DFT results

Formula & Case & Method & Remark & Result \\
\hline
CO adsorbed on Rh(211) precovered with 15.0 O per nm² & 1.07 nm² cell & rev-vdW-DF2 & an adsorbed state may be short-lived; the search may have missed a lower arrangement of the layer & net Bader charge of the adsorbate -0.04 e; change in surface work function after adsorption 0.07 eV; maximum harmonic vibrational wavenumber of the adsorbate 1961 1/cm \\
amorphous SiO$_{2}$ surface with an OH density of 4.1 nm⁻² & reaction O-H* + SiH3Me → O-SiH2Me* + H2 (SiH3Me = methylsilane), surface cell area 1.45 nm² & HSE06-D3(BJ)//r²SCAN+rVV10 & r2SCAN+rVV10 missed its lab check on barriers; one patch of a glass that a learned potential made; the slab has a lower form & surface reaction barrier starting from the adsorbed state 1.64 eV; ΔE‡ relative to the separated reactants 1.05 eV \\
hydroxylated wurtzite ZnO(0001) (5.6 bridging OH nm⁻²) & reaction O-H* + InEt3 → O-InEt2* + C2H6 (first ligand exchange), 1.08 nm² supercell & transition-state theory on RPBE//r²SCAN+rVV10 & r2SCAN+rVV10 missed its lab check on barriers; the polar slab has an unscreened field & log10[k(100 °C)/s⁻¹], starting from an intermediate 0.3; log10[k(200 °C)/s⁻¹], starting from an intermediate 2.9; log10[k(300 °C)/s⁻¹], starting from an intermediate 4.6; log10[k(400 °C)/s⁻¹], starting from an intermediate 5.7 \\
amorphous Si$_{3}$N$_{4}$, surface groups: 4.3 NH$_{2}$/nm² + 4.3 NH/nm² & reaction N-H* + Si2H6 → N-SiH3* + SiH4, surface cell area 1.16 nm² & HSE06-D3(BJ)//r²SCAN+rVV10 & r2SCAN+rVV10 missed its lab check on barriers; a lower path may exist; its edge-sharing tetrahedra may be unusually reactive; one patch of a glass that a learned potential made; the slab has a lower form & surface reaction barrier starting from the adsorbed state 1.33 eV; ΔE‡ relative to the separated reactants 0.68 eV \\